Relaxed structures from a DFT study of the aqueous equilibrium [Zn(H2O)6]²⁺ + C4H13N3 ⇌ [Zn(C4H13N3)(H2O)3]²⁺ + 3 H2O; ligand, in any protonation state: diethylenetriamine

They can include metastable forms and fragments. Learned potentials proposed many of the starting structures.

A dissolved species (4 C, 17 H, 3 N, 2 O and 1 Zn atoms, charge +2, singlet), relaxed in B3LYP-D4 in a continuum of water:
27
pbc="F F F"
Zn 0.061 0.707 -0.674
N -1.826 -0.13 -0.888
C -1.706 -1.585 -0.624
C -0.772 -1.816 0.56
N 0.538 -1.193 0.288
C 1.354 -0.865 1.472
C 0.909 0.461 2.087
N 0.882 1.519 1.05
H -2.472 0.298 -0.218
H -2.225 0.038 -1.814
H -1.291 -2.057 -1.528
H -2.689 -2.038 -0.424
H -0.673 -2.895 0.761
H -1.201 -1.348 1.459
H 1.073 -1.798 -0.337
H 1.306 -1.66 2.235
H 2.399 -0.782 1.138
H 1.582 0.728 2.916
H -0.108 0.374 2.497
H 1.833 1.842 0.847
H 0.369 2.338 1.383
O -0.5 2.583 -1.613
O 1.413 0.526 -2.247
H 1.104 0.856 -3.108
H 0.18 3.275 -1.573
H -1.295 2.987 -1.229
H 1.757 -0.367 -2.415

A dissolved species (4 C, 19 H, 3 N, 3 O and 1 Zn atoms, charge +2, singlet), relaxed in B3LYP-D4 in a continuum of water:
30
pbc="F F F"
Zn -0.306 0.013 0.745
N -1.341 -1.672 -0.052
C -0.613 -2.137 -1.257
C 0.015 -0.954 -1.997
N 0.863 -0.213 -1.057
C 1.304 1.138 -1.419
C 1.843 1.825 -0.163
N 0.83 1.807 0.919
H -1.449 -2.439 0.614
H -2.288 -1.379 -0.303
H -1.274 -2.697 -1.937
H 0.183 -2.82 -0.924
H -0.769 -0.274 -2.366
H 0.578 -1.32 -2.872
H 1.681 -0.782 -0.826
H 2.083 1.13 -2.201
H 0.437 1.689 -1.815
H 2.728 1.279 0.198
H 2.159 2.852 -0.404
H 1.279 1.933 1.828
H 0.181 2.589 0.81
O -1.528 0.334 2.503
O -1.885 1.345 -0.269
O 1.061 -1.225 1.954
H -2.144 -0.391 2.697
H -1.014 0.452 3.319
H -2.659 1.474 0.303
H -2.247 1.005 -1.102
H 1.677 -0.723 2.512
H 0.615 -1.838 2.561

A dissolved species (4 C, 21 H, 3 N, 4 O and 1 Zn atoms, charge +2, singlet), relaxed in B3LYP-D4 in a continuum of water:
33
pbc="F F F"
Zn -0.801 -0.289 -0.617
N 2.837 -0.206 -1.064
C 2.814 0.713 0.087
C 1.843 0.29 1.183
N 0.428 0.646 0.932
C -0.377 0.476 2.162
C -1.851 0.737 1.891
N -2.329 -0.177 0.832
H 3.158 -1.131 -0.763
H 3.522 0.118 -1.751
H 3.815 0.79 0.545
H 2.551 1.72 -0.277
H 2.167 0.777 2.12
H 1.904 -0.797 1.349
H 0.405 1.641 0.687
H -0.238 -0.559 2.514
H -0.018 1.148 2.96
H -2.426 0.618 2.823
H -1.992 1.769 1.538
H -2.516 -1.104 1.223
H -3.214 0.153 0.441
O -0.173 -2.308 -0.011
O -2.305 -1.093 -2.06
O -1.383 1.732 -1.368
O 0.523 -0.49 -2.185
H 0.146 -2.849 -0.751
H -0.855 -2.847 0.421
H -3.017 -1.633 -1.681
H -1.906 -1.649 -2.749
H -1.97 1.683 -2.139
H -0.635 2.279 -1.656
H 0.405 0.201 -2.854
H 1.488 -0.359 -1.781

A dissolved species (4 C, 15 H, 3 N, 1 O and 1 Zn atoms, charge +2, singlet), relaxed in B3LYP-D4 in a continuum of water:
24
pbc="F F F"
Zn 0.722 -0.073 -0.926
N 0.451 -2.024 -0.4
C -0.367 -1.993 0.842
C 0.109 -0.869 1.764
N 0.171 0.421 1.039
C -1.117 1.139 0.881
C -1.07 2.03 -0.357
N -0.73 1.212 -1.555
H -0.009 -2.591 -1.117
H 1.357 -2.468 -0.221
H -0.314 -2.954 1.374
H -1.412 -1.83 0.542
H 1.125 -1.089 2.124
H -0.555 -0.806 2.641
H 0.845 1.036 1.499
H -1.918 0.394 0.765
H -1.346 1.742 1.774
H -2.035 2.541 -0.491
H -0.288 2.795 -0.245
H -0.446 1.812 -2.334
H -1.554 0.695 -1.877
O 2.562 0.378 -1.607
H 3.201 -0.353 -1.663
H 2.618 0.854 -2.454

A dissolved species with 12 outer waters (4 C, 41 H, 3 N, 14 O and 1 Zn atoms, charge +2, singlet), relaxed in B3LYP-D4 in a continuum of water:
63
pbc="F F F"
Zn 0.092 -0.659 0.543
N -1.657 -1.675 0.095
C -1.52 -3.083 0.528
C -0.731 -3.157 1.832
N 0.568 -2.489 1.659
C 1.254 -2.073 2.892
C 0.701 -0.74 3.398
N 0.715 0.259 2.309
H -2.422 -1.22 0.605
H -1.867 -1.626 -0.907
H -0.985 -3.63 -0.261
H -2.504 -3.56 0.659
H -0.611 -4.209 2.143
H -1.287 -2.639 2.629
H 1.184 -3.078 1.095
H 1.172 -2.833 3.687
H 2.322 -1.956 2.651
H 1.29 -0.404 4.266
H -0.341 -0.857 3.731
H 1.668 0.599 2.151
H 0.16 1.081 2.557
O -0.536 1.17 -0.409
O 1.631 -0.82 -0.833
H 1.31 -0.473 -1.704
H 0.171 1.853 -0.236
H -1.337 1.517 0.065
H 1.891 -1.778 -0.964
O 1.414 2.93 0.133
H 2.18 2.316 0.244
H 1.574 3.435 -0.703
O 1.693 4.248 -2.243
H 2.521 4.736 -2.37
H 1.648 3.618 -2.997
O -0.215 3.354 2.317
H 0.413 3.333 1.557
H -0.229 4.274 2.62
O -3.226 -0.243 2.345
H -2.483 -0.572 2.872
H -2.924 0.632 2.002
O 3.317 0.972 0.45
H 2.854 0.279 -0.074
H 4.179 1.088 0.025
O 0.265 0.313 -2.88
H 0.658 1.007 -3.457
H -0.181 0.791 -2.145
O -4.442 3.823 0.372
H -4.129 4.537 -0.206
H -4.904 4.279 1.093
O 1.449 2.376 -4.32
H 2.306 2.127 -4.705
H 0.932 2.716 -5.069
O 2.14 -3.41 -1.039
H 1.425 -3.727 -1.651
H 2.974 -3.665 -1.461
O -1.402 -1.858 -2.965
H -0.827 -1.066 -3.09
H -2.008 -1.861 -3.721
O 0.081 -4.138 -2.65
H 0.358 -4.444 -3.527
H -0.453 -3.32 -2.817
O -2.427 2.145 1.234
H -3.126 2.777 0.946
H -1.735 2.676 1.699

A dissolved species with 12 outer waters (4 C, 43 H, 3 N, 15 O and 1 Zn atoms, charge +2, singlet), relaxed in B3LYP-D4 in a continuum of water:
66
pbc="F F F"
Zn 0.008 -0.227 -0.615
N -1.093 -1.901 -1.36
C -0.405 -2.422 -2.565
C 0.311 -1.299 -3.321
N 1.205 -0.61 -2.388
C 1.778 0.683 -2.769
C 2.34 1.353 -1.511
N 1.305 1.458 -0.459
H -1.186 -2.638 -0.66
H -2.041 -1.606 -1.596
H -1.108 -2.935 -3.239
H 0.337 -3.163 -2.233
H -0.417 -0.572 -3.71
H 0.85 -1.726 -4.185
H 1.962 -1.246 -2.119
H 2.579 0.584 -3.522
H 0.982 1.304 -3.208
H 3.161 0.738 -1.113
H 2.758 2.339 -1.767
H 1.746 1.53 0.459
H 0.761 2.316 -0.574
O -1.161 0.224 1.122
O -1.38 1.124 -1.81
O 1.297 -1.548 0.604
H -1.694 -0.525 1.483
H -0.578 0.503 1.883
H -1.894 1.686 -1.197
H -2.044 0.692 -2.4
H 1.812 -1.089 1.31
H 0.742 -2.243 1.042
O -3.169 -0.032 -3.529
H -3.943 0.522 -3.709
H -3.536 -0.907 -3.258
O -2.373 -1.793 2.493
H -3.321 -1.993 2.503
H -2.165 -1.356 3.361
O -0.4 -3.427 1.538
H -0.101 -4.046 2.22
H -1.148 -2.927 1.945
O -0.238 4.146 0.332
H -0.483 5.079 0.241
H -1.092 3.651 0.368
O 2.747 -0.19 2.473
H 3.163 0.68 2.233
H 3.363 -0.634 3.073
O 0.356 0.952 3.203
H 0.584 1.902 3.065
H 1.206 0.471 3.067
O -4.129 -2.522 -2.81
H -4.335 -2.619 -1.867
H -3.446 -3.19 -2.979
O -2.417 2.502 0.382
H -3.309 2.67 0.718
H -2.101 1.666 0.806
O 1.187 3.488 2.534
H 0.66 3.795 1.749
H 1.172 4.22 3.169
O 3.611 2.317 1.936
H 3.858 2.533 1.024
H 2.783 2.827 2.112
O -1.578 -0.367 4.657
H -1.169 -0.851 5.39
H -0.844 0.144 4.24
O 3.141 -2.736 -1.063
H 2.519 -2.341 -0.406
H 4.017 -2.422 -0.793
